Calculated properties

HgPtO2 [C2/m] by r2SCAN+rVV10 -> atomic volume 14.6 Å3/atom
ordered Hf0.5Ti0.5NbCN [P4/mmm] by DFT (PBEsol) -> bulk modulus B 296 GPa
SiTe2 [I-42d] by HSE06 with spin-orbit coupling -> E_g,dir − E_g (HSE06+SOC) 0.59 eV, decrease in the HSE06 bandgap on including SOC 0.20 eV
Cd2AsI [Pna21] by HISS -> HISS-predicted energy gap 1.89 eV, computed HISS minimum direct gap minus fundamental gap 0.00 eV
MoAsTe2 [P-3m1] by r2SCAN+rVV10 -> magnetization M 0.00 μB/atom
Lu2GeO5 [C2/c] by DFT (r2SCAN) -> mass density 7.73 g/cm3, energy relative to competing phases 19 meV atom⁻¹, cohesive energy of the solid 6.48 eV atom⁻¹
LiMg6Ga2AlTe9 [P2/c] by r2SCAN+rVV10 -> formation energy per atom -0.85 eV atom⁻¹
YBiNi2O7 [Imma] by r2SCAN+U -> formation energy per atom -1.57 eV atom⁻¹
Na4SrBi2 [I41/amd] by G0W0@r2SCAN (with r2SCAN's spin-orbit coupling added) -> computed spin-orbit-corrected G0W0 minimum direct gap 0.77 eV, computed direct QP gap minus fundamental QP gap (G_0W_0, SOC included) 0.00 eV
Cu2NiMnO4 [C2/c] by DFT (r2SCAN) -> bulk modulus B 167 GPa
BaSrCu2As2 [P-3m1] by DFT (r2SCAN) -> formation energy per atom -0.92 eV atom⁻¹
HgGa2Te2 [P-3m1] by r2SCAN+rVV10 -> bulk modulus B 24 GPa
BeP2N4 [R-3] by hybrid DFT (HSE06) -> computed minimum direct band gap 5.88 eV
MoO3 [I23], temperature: 300 by derived from AMSET without the carriers' screening of phonons (r2SCAN's bands fitted to HSE06's, with spin-orbit coupling), and from the phonons' Boltzmann equation (r2SCAN) -> n-type zT_max at 900 K with κ_lat extrapolated from 300 K 0.34
CuMn2P2N5 [Cmc21] by harmonic phonons (r2SCAN+rVV10, with PBEsol+U's Born charges) -> r2SCAN frequency of the lowest optical mode at Γ (negative values denote imaginary frequencies) 78 cm⁻¹, frequency of the top phonon branch at Γ at the r2SCAN level, ignoring LO-TO splitting 1059 cm⁻¹, r2SCAN frequency of the softest cell-doubling mode (imaginary shown as negative) 63 cm⁻¹, r2SCAN imaginary soft-mode frequency (most negative value, 0 if none) 0 cm⁻¹, upper limit of the r2SCAN phonon spectrum 1071 cm⁻¹, mean vibrational frequency from the r²SCAN functional 469 cm⁻¹
BaSr2H6 [P-3m1] by HSE06+D3 -> atomic volume 17.3 Å3/atom
HfCoAl2 [Cmcm] by DFT (r2SCAN) -> mass density 7.93 g/cm3, energy relative to competing phases 20 meV atom⁻¹, cohesive energy of the solid 5.08 eV atom⁻¹, DOS at the Fermi level 0.45 per eV per atom
ordered ScInTe1.5Se0.5 [R3m] by DFT (r2SCAN) -> mass density 5.49 g/cm3, energy relative to competing phases 55 meV atom⁻¹, cohesive energy of the solid 3.85 eV atom⁻¹, DOS at the Fermi level 0.06 per eV per atom
BaLaSn2O6 [R32] by r2SCAN+rVV10 -> atomic volume 14.5 Å3/atom
chalcopyrite ZnSnN2(1 1 0) surface by DFT (r2SCAN) -> valence band maximum below the vacuum level 5.51 eV
kagome FeSn [P6/mmm] by DFT (r2SCAN) -> max. atomic moment 2.60 Bohr magnetons, saturation magnetization 0.76 T, magnitude of the spin polarization at the Fermi level 7 %, FM stabilisation energy against the most favourable competing order 12 meV per magnetic atom; vs experimental value: ordered moment 1.55 μB (for Fe, 4.2 K)
CrVN2 [P-3m1] by revTPSS -> computed E_gap 0.00 eV
Ti2NbCN2 [P63mc] by anisotropic Eliashberg theory in r2SCAN -> r2SCAN superconducting critical temperature from the anisotropic Eliashberg equations 17.4 K
Cu2SiTe3 [Cmc21] by r2SCAN+rVV10 -> atomic volume 25.6 Å3/atom